Q: What does hybrid DFT (HSE06) give for hexagonal zirconium gallium silicide Zr₆GaSi (space group P6̄m2, No. 187)?
A: The average DOS within approximately ±0.2 eV of the Fermi level is 0.414 states/eV per atom.

Q: What does HSE12s+SOC give for tetragonal Pd-In compound PdIn₆ (space group P4/mmm, No. 123)?
A: The average DOS within approximately ±0.2 eV of the Fermi level is 0.407 states/eV per atom.

Q: What does r2SCAN-L give for trigonal cobalt scandium oxide Co₂ScO₆ (space group P3̄1m, No. 162) (same cell size and shape as Co₂BiO₆)?
A: The average DOS within approximately ±0.2 eV of the Fermi level is 0.615 states/eV per atom, the spin polarisation near the Fermi level is -99.73 % and the highest spin moment of any atom is 0.741 μB.

Task: estimate the SCAN+rVV10 result for trigonal sodium titanium disulfide (space group P3̄m1, No. 164) (at a pressure of 10 GPa).
Answer: average DOS within approximately ±0.2 eV of the Fermi level 0.487 states/eV per atom and average vF 3.822 10⁵ m/s

Task: estimate the DFT (PBEsol) result for orthorhombic hafnium niobium antimonide Hf₂NbSb (space group Ama2, No. 40).
Answer: average DOS within approximately ±0.2 eV of the Fermi level 1.159 states/eV per atom

Task: estimate the DFT (r2SCAN) result for tetragonal Sr-Ag compound SrAg₄ (space group I4/mmm, No. 139) (under biaxial strain of +1.6% in the (100) plane, other dimensions fixed).
Answer: average DOS within approximately ±0.2 eV of the Fermi level 0.354 states/eV per atom, E(ε) − E(0) 4.530 meV/atom and mean in-plane stress σ∥ (positive = tensile) 1.928 GPa

Q: What does vdW-DF-C09 give for tetragonal Au-Hg compound AuHg₄ (space group I4/mmm, No. 139) (same cell size and shape as AuAg₄)?
A: The average DOS within approximately ±0.2 eV of the Fermi level is 0.320 states/eV per atom.

Task: estimate the DFT-LDA result for a two-dimensional structure of molybdenum rhenium sulfide MoReS₄ (+4.5% equibiaxial in-plane strain).
Answer: average DOS within approximately ±0.2 eV of the Fermi level 0.378 states/eV per atom